* Ru(C6H6)(chd) adsorbed on Ru(10-15) precovered with 1.2 chd per nm², 1.69 nm² cell, chd: 1,3-cyclohexadiene: RPBE//rev-vdW-DF2 (remark: the same calculation in rev-vdW-DF2 missed its lab check on clean surfaces; an adsorbate's ring lies on the surface, and has nearly left its metal) binding energy to the surface (negative if bound) -0.21 eV